DFT results

low-density amorphous structure of InGaZnO₄ at 5.53 grams per cubic centimetre, Zn atom (bonded to 5 O at 1.95 to 2.20 Å), non-defective cell, melt-quench realization 5; r2SCAN with semicore states (remark: such values missed their lab check; a learned potential made the glass); ⁶⁷Zn quadrupole coupling constant (C_Q) -24.1 MHz